Simulation summary

Compound  Symmetry  System  Theory  Remark  Energy of substitution [eV]
Sb6Se2Te7  P1  Sn_Sb (site 6 of 6), 1 in 12  MS0  doubtful: it includes the strain energy of another functional's geometry  -0.1
ScZrAl intermetallic  I4mm  Ta_Zr, 1 in 9  HSE06  -  0.6